DFT results

[hybrid DFT (HSE06)] AuHf4GeN2 (P-6m2, No. 187): DOS within ~0.2 eV of E_F = 0.293 states/eV per atom
[hybrid DFT (HSE06)] Y4ScSe4 (I4/m), (110) surface, 6.2 Å film: calculated VBM–CBM gap = 0.00 eV
[DD-r²SCANH] CdAuAgO4 (P-1, No. 2): calculated VBM–CBM gap = 2.04 eV
[DFT (LDA)] Ga5Sr(11-20) slab (P6/mmm, No. 191), 11.4 Å film: workfunction = 3.56 eV